Computed values

BEEF-vdW on rev-vdW-DF2 geometries predicts that an ordered monolayer of the alcohol C4H10O (R-OH → RO* + ½ H2, R = butyl) on bare Al(111) substrate (packing density 4.15 molecules/nm², 2 per supercell) (remark: not checked against measurements) has a work function of the uncoated surface of 4.27 eV.
optB88-vdW on rev-vdW-DF2 geometries predicts that an ordered monolayer of the alcohol C10H5F17O (R-OH → RO* + ½ H2, R = 1H,1H,2H,2H-perfluorodecyl) on bare Ni(111) substrate (packing density 2.75 molecules/nm², 1 per supercell) (remark: not checked against measurements; noisy by about 0.05 eV) has a work function of the uncoated surface of 5.38 eV.